| Formula | Space group | System | Method | Result | measured |
|---|---|---|---|---|---|
| Bi$_{3}$SbO$_{2}$S$_{4}$ | #8 | - | WC | formation energy referenced to the C2/m phases of Bi$_{2}$OS$_{2}$ and Sb$_{2}$OS$_{2}$ 9.436 meV per atom | - |
| Y$_{3}$RhPd$_{2}$In$_{2}$Sn | #38 | (0 1 0) slab, 13.2 Å film | HSE06 | theoretical VBM–CBM gap 0.00 eV | - |
| stannite Cu$_{2}$HgSnS$_{4}$ | - | point defect Ti$_{Sn}$, 1 in 4 | PBEsol | substitution energy -2.18 eV | - |
| Mn$_{3}$Ga$_{4}$ | #166 | - | HISS | total magnetic moment per atom 1.58 μB per atom | - |
| wurtzite CdO | P63mc | (11-20) surface, 9.1 Å film | PBEsol+D3 | specific surface energy 1.20 J/m^2 | CdO (Fm-3m): mean surface energy = 0.5 J/m² (rough surface enthalpy from heat of dissolution of powder, heat of solution calorimetry) |
| ordered Ta$_{0.75}$Nb$_{0.25}$C | #166 | - | r2SCAN+SOC | density of states within about 0.4 eV of the Fermi energy 0.314 states/eV per atom | - |
| Ti$_{5}$In$_{2}$Bi | #139 | point defect Cd$_{In}$, 1 in 8 | PBEsol | substitution energy 0.41 eV | - |
| Hf$_{2}$Zr$_{2}$S$_{5}$Se$_{3}$ | #6 | point defect V$_{Se}^{0}$ (site 3 of 3), 24-atom cell, from the pure elements | rVV10 | defect formation enthalpy ΔH$_{f}$ 3.30 eV | - |